DFT results

[DFT-r2SCAN] cubic Sr2Si: shear modulus = 20 GPa, Young's modulus = 49 GPa
[DFT-r2SCAN] Bi10PdCoLa13Te3 (R3, No. 146): shear modulus = 30 GPa, Young's modulus = 75 GPa
[revTPSS] Al2RhFe (P4/mmm, No. 123): volume = 12 Å³ per atom
[DFT-r2SCAN] Sc3Nb2Fe8Zn2 (I-4): largest atomic moment = 2.47 μB, magnetisation = 0.72 T, size of the spin polarisation at Fermi level = 24 %